gas-phase ion-pair formation e⁻ + ZnEt(NHtBu) → ZnEt⁻ + NHtBu⁺ (rearranged) + e⁻ | r2SCAN-D4//ωB97X-D3(BJ) (remark: not checked against measurements) | thermodynamic threshold energy at 0 K 7.47 eV